Simulation summary

[r²SCAN] Mn₇KO₁₂ (Im-3, #204): shear modulus = 92 GPa, Young's modulus = 241 GPa
[r2SCAN+rVV10, at 300 K with vibrations] Al₃₀CdSiSb₃₂ (P-42m, #111): volume at 300 K with vibrations by r2SCAN = 29.45 Å³ per atom
[r²SCAN] Mg3Sb2 (Fdd2), (100) surface: surface energy = 0.45 J/m2
[r2SCAN, at 300 K with vibrations] MnYAsO₆ (P312, #149): volume at 300 K with vibrations by r2SCAN = 11.30 Å³ per atom